First-principles data

[PBE+D3(BJ)] NbWS3Te in P3m1, -1% biaxial strain in the (0001) plane: density of states N(E) averaged over approximately E_F ± 0.2 eV = 0.562 states/eV per atom, direction-averaged in-plane stress σ_ip (positive for tension) = -1.637 GPa